Calculated properties

According to DFT (r2SCAN), an O atom (bonded to 3 In; 3.96 Å from the defect) at interstitial H (charge -1; as a hydroxyl; nearest metals In at 2.6 Å, In at 2.7 Å, In at 3.0 Å, In at 3.1 Å and In at 3.2 Å) in In2O3 with an amorphous structure (remark: such values missed their lab check; a learned potential made the glass; it may ionize in a larger cell; metals trap two of the electrons, and in HSE06 such forms are almost never as stable as charge +1; includes a lasting rearrangement of the glass) has a ¹⁷O quadrupolar coupling constant C_Q of 5.48 MHz and an asymmetry ηQ of the quadrupole coupling tensor of 0.30.